DFT results

| Formula | Symmetry | Case | Method | Result |
|---|---|---|---|---|
| NbW3Se5Te3 | Cm | +1% biaxial strain in the (100) plane | PBE+D3(BJ) | E_strain 2.310 meV atom⁻¹; mean in-plane stress (negative in compression) 1.795 GPa |
| ordered Y3Sc0.5Al0.5N4 | C2/m | ε_[001] = -2%, uniaxial | DFT-PBEsol | cell length a 21.90 Å; b-axis length 3.361 Å; lattice constant c 5.700 Å; density 5.702 g/cm³; mean nearest-neighbor separation 2.320 Å; shortest Al–X distance (X in the first shell) 2.222 Å |